{"compound": "orthorhombic CsSnBr3", "space_group": "Pnma", "system": "gap: HSE06, wavelength: 589, thickness: 500", "method": "r2SCAN+rVV10", "calculated Kane energy at the minimum direct band gap [eV]": 6.09}
{"compound": "monoclinic germanium arsenide", "system": "gap: HSE06, wavelength: 589, thickness: 500", "method": "DFT (r2SCAN)", "calculated Kane energy at the minimum direct band gap [eV]": 1.63}
{"compound": "Na3Nb3O6(BO3)2", "space_group": "Cc", "system": "gap: G0W0, wavelength: 589, thickness: 500", "method": "DFT (r2SCAN)", "calculated Kane energy at the minimum direct band gap [eV]": 0.05}
{"compound": "TlAgS", "space_group": "Cmcm", "system": "gap: HSE06, wavelength: 589, thickness: 500", "method": "DFT (r2SCAN)", "calculated Kane energy at the minimum direct band gap [eV]": 0.76}
{"compound": "LiCaC2N", "space_group": "Cm", "system": "gap: HSE06, wavelength: 589, thickness: 500", "method": "DFT (r2SCAN)", "calculated Kane energy at the minimum direct band gap [eV]": 0.35}
{"compound": "tungsten oxytetrabromide (WOBr4)", "space_group": "I4", "system": "gap: HSE06, wavelength: 589, thickness: 500", "method": "r2SCAN+rVV10", "calculated Kane energy at the minimum direct band gap [eV]": 1.57}
{"compound": "Rb2KMoF6", "space_group": "Fm-3m", "system": "gap: HSE06, wavelength: 589, thickness: 500", "method": "DFT (r2SCAN)", "calculated Kane energy at the minimum direct band gap [eV]": 0.00}
{"compound": "Cs2LiBiF6", "space_group": "Fm-3m", "system": "gap: HSE06, wavelength: 589, thickness: 500", "method": "DFT (r2SCAN)", "calculated Kane energy at the minimum direct band gap [eV]": 2.05}
{"compound": "Ba2ScVO6", "space_group": "Fm-3m", "system": "gap: HSE06, wavelength: 589, thickness: 500", "method": "r2SCAN+rVV10", "calculated Kane energy at the minimum direct band gap [eV]": 0.00}
{"compound": "strontium indium sulfide (SrIn2S4)", "space_group": "Cmcm", "system": "gap: HSE06, wavelength: 589, thickness: 500", "method": "r2SCAN+rVV10", "calculated Kane energy at the minimum direct band gap [eV]": 1.07}
{"compound": "AsN3S20Cl4", "space_group": "P1", "system": "gap: HSE06, wavelength: 589, thickness: 500", "method": "r2SCAN+D4", "calculated Kane energy at the minimum direct band gap [eV]": 0.01}
{"compound": "SrIn2P2", "space_group": "P63/mmc", "system": "gap: G0W0, wavelength: 589, thickness: 500", "method": "DFT (r2SCAN)", "calculated Kane energy at the minimum direct band gap [eV]": 3.18}